First-principles data

gas-phase reaction BMe2(StBu) → BMe2 + StBu
functional: PBE0-D3(BJ)
B-S distance to the leaving ligand in the reactant: 1.785 Å
total Wiberg-Mayer bond order to the leaving ligand: 1.39
relaxed force constant of the bond that breaks: 322 N/m
Bader charge on the leaving ligand in the reactant: -0.61 e
electronic dissociation energy to unrelaxed fragments: 453 kJ/mol